Within rMS-RPBEl, ordered In0.4Al0.6As (I-4m2) (under an applied pressure of 3 GPa) is found to have a calculated minimum direct band gap of 1.348 eV.
the sodium rhodium boride NaRh3B (P6/mmm) was studied in HSE06, where its calculated E_gap equals 0.00 eV.